First-principles data

InGaZnO4 with an amorphous structure, O atom (bonded to 1 In, 1 Ga and 1 Zn; 3.18 Å from the defect) at an O vacancy (charge 0; the missing O was bonded to 3 In and 1 Zn; nearest metals In at 1.3 Å, In at 2.1 Å, Zn at 2.2 Å, In at 2.9 Å and Ga at 3.0 Å) by HSE06 on r2SCAN geometries (remark: such values missed their lab check; a learned potential made the glass) -> ¹⁷O NMR quadrupolar coupling parameter C_Q 4.92 MHz